1. BiCsF6Rb2 in Pmmm, orthorhombic: hybrid DFT (HSE06) calculated band gap Eg 5.71 eV